Calculations on GaSnTaO6 in Pna2_1 with r2SCAN+rVV10 yield a net magnetic moment μ of 0.00 μB/atom.

With HSE06, we obtain for In7Pa3O18 in P-1 a computed bandgap of 3.74 eV.

Calculations on Fe8O9(OH)6 in C2/m with r2SCAN+U+rVV10 yield an enthalpy of formation of -1.49 eV per atom.

With r2SCAN, we obtain for SrCaMoTe4 in Pnma a mass per unit volume of 4.45 g/cm³, an energy relative to competing phases of 284 meV per atom and an atomisation energy per atom of 3.63 eV per atom.

With GW (G0W0@r2SCAN), we obtain for Sc3In3(NO3)2F16 in P-1 (start: r²SCAN) a computed bandgap of 7.99 eV.

Calculations on Rb6NiPd2Cr6Te12 in Fmmm with r2SCAN+rVV10 yield an enthalpy of formation of -0.64 eV per atom.

Calculations on wurtsalt ZnZrN2 in P3m1 with r2SCAN yield a modulus of rigidity (G) of 89 GPa and a Young's modulus of elasticity of 231 GPa.

With r2SCAN, we obtain for Li3GeS2 in R-3m a net magnetic moment μ of 0.00 μB/atom.

Calculations on LaCr3Sn in P4/nmm with r2SCAN yield a V/N of 21.1 Å³/atom.

Calculations on AgCuTh2N2Te2 in P-4m2 with HSE06 yield a computed bandgap of 2.13 eV.

Calculations on Mg2TiNbO5N in P-1 with HSE06 yield a computed direct gap Eg^dir of 4.28 eV and a computed Eg (with SOC) of 4.27 eV.

With PBEsol, we obtain for Sc2Ir5AlB2 in P4/mbm (compare: mixture) a DFT energy gap at the PBEsol level of 0.00 eV.

Calculations on TiTaO4 in P-42_1m with r2SCAN+U yield a V/N of 11.4 Å³/atom.

With r2SCAN, we obtain for GaNbO3 in P2_1 (ISPIN = 1) a V/N of 13.0 Å³/atom.

Calculations on LiTi2Co2Rh4InSn2 in I4/mmm (double counting: fixed, bands: pbesol, kelvin: 600) with PBEsol+DMFT at 600 K with a fixed double counting, paramagnetic yield a PM-state E_gap (DMFT) of 0.0 eV, a m*/m_DFT from DMFT of 1.62, a DMFT Sommerfeld coefficient per mole of formula units of 40.5 mJ/(mol K²), a maximum single-axis long-lived local moment of the paramagnetic phase from DMFT of 0.51 μ_B and a largest unscreened (instantaneous) local moment along one axis within DMFT of 1.55 μ_B.

With r2SCAN+U, we obtain for NiBF6 in P-1 a V/N of 12.6 Å³/atom.